r2SCAN+rVV10 predicts that the band of the N-Si stretch of SiH bonded to two N and O (mixed with the symmetric N-C stretch of CH3 bonded to N; one mode per cell) at the reacting site after the step Hf-O-H* + SiH(NMe2)3 → Hf-O-SiH(NMe2)2* + HNMe2 (earlier: HfCl4 binds at O-H and loses Cl as HCl, then H2O replaces the grafted group's Cl with OH, releasing HCl (three times)) on hydroxylated (101) face of α-cristobalite SiO₂ with 4.9 OH nm⁻² present as single silanols (supercell cross-section 1.6 nm²) (remark: not checked against measurements; the product may have lower forms) has an IR band intensity per simulation cell (electric field along the surface normal) of 2.7 km/mol.